First-principles data

BiI2Br in No. 1 by r2SCAN -> conduction-band effective mass 0.66 m_e
Ti2CN in No. 156, neutral Ti monovacancy (site 5 of 6), pure-element reservoirs, 48-atom supercell by HSE06 (remark: doubtful: it includes the strain energy of another functional's geometry) -> formation energy 5.48 eV